clean (100) surface of TiN, reaction C4H11O3Si* + H2 → Si(nBu)(OH)3 + H* at a full inhibitor layer of butyltrihydroxysilane (bound by Si(nBu)(OH)3 → SiC4H11O3* + ½ H2; 5.6 per nm²), slab cell with a surface area of 1.78 nm²
functional: RPBE//r2SCAN+rVV10
remark: r2SCAN+rVV10 missed its lab check on layers' densities and losses
ΔEr for forming the adsorbed products from the non-interacting reactants: 2.67 eV
ΔE, separated reactants → separated products: -0.72 eV
byproduct desorption energy, E_des: -3.39 eV

hydroxylated monoclinic ZrO₂(1̄11) facet bearing 4.5 bridging OH groups per square nanometer, reaction [C4H9S]* + MoO2Cl2 → Cl* + [C4H9S]MoO2Cl* at a full inhibitor layer of butanethiol (bound by BuSH + OH* → C4H9S* + H2O; 3.0 per nm²), slab cell with a surface area of 1.33 nm²
functional: rev-vdW-DF2//r2SCAN+rVV10
remark: not checked against measurements
ΔE, separated reactants → separated products: 0.12 eV

Si(100)-(2×1), with one H on each dimer atom, carrying the product of Ru(PhEt)(Et-chd) → Ru(PhEt)* + Et-chd, reaction RuH(PhEt)* + H2 → RuH2(PhEt·H)*, slab cell with a surface area of 1.18 nm²
functional: r2SCAN+rVV10
remark: not checked against measurements; the path runs on past a lower product; the precursor's own reaction is doubtful
ΔEr for forming the adsorbed products from the non-interacting reactants: 1.03 eV

Ru (0001), bare, reaction HfCp2Me2 → C12H15Hf* + H* (by C-H scission; HfCp2Me2 = bis(cyclopentadienyl)dimethylhafnium) at a full inhibitor layer of butanal (bound by butanal → C4H7O* + ½ H2; 3.8 per nm²), less one molecule per cell,, slab cell with a surface area of 1.57 nm²
functional: r2SCAN+rVV10
remark: not checked against measurements
ΔEr for forming the adsorbed products from the non-interacting reactants: -1.23 eV